crystal & theory & remark & adatom binding energy relative to the free atom (negative = bound) [eV] \\
\hline
a single Ag adatom on one layer of pseudomorphic Ag on Mo(110) & r2SCAN+rVV10 & this method missed its lab check on metal adatoms; the clean slab's structure differs between functionals; the added element's arrangement is assumed & -2.611 \\
Cu self-adatom on Cu(111) in the presence of 0.25 ML Cl & r2SCAN+rVV10 & this method missed its lab check on metal adatoms; the added element's arrangement is assumed & -3.636 \\
single Cu adatom on Ru(0001) with both in-plane lattice constants reduced by 3% & RPBE & the same calculation in r2SCAN+rVV10 missed its lab check on metal adatoms & -2.738 \\